Calculated properties

| Crystal | Symmetry | Case | Theory | Remark | Result |
|---|---|---|---|---|---|
| InN | P6₃mc, no. 186 | Ti substituting for In at the I2 intrinsic stacking fault on (0001), net charge +1 e | r2SCAN | - | net atomic charge of Ti from Bader analysis, site nearest the fault plane 2.04 e; nearest-neighbour distance of Ti at the site closest to the fault plane 1.96 Å; Q_Bader(Ti), far from the fault 2.05 e; nearest-neighbor distance of Ti far from the fault 1.948 Å |
| a-SiO₂ slab with 4.1 surface OH per nm² | - | (cyclopentadienyl)tris(dimethylamido)hafnium adsorbed on a full inhibitor layer of 1,3-dimethylimidazol-2-ylidene (bound by IMe + H* → C5H9N2*; 0.7 per nm²), 1.45 nm² slab cell, gas phase at 10 Pa | transition-state theory on rev-vdW-DF2//r²SCAN+rVV10 | not checked against measurements; one patch of a glass that a learned potential made; the slab has a lower form; with estimated vibrations | log10 θeq of the intact molecule at 250 °C, neglecting reactions -11.8 |